Compound; Space group; Theory; Magnetic moment [Bohr magnetons per atom]
NiCuZn; Cmmm; r2SCAN meta-GGA; 0.00
NiGe2; Fm-3m; r2SCAN meta-GGA; 0.00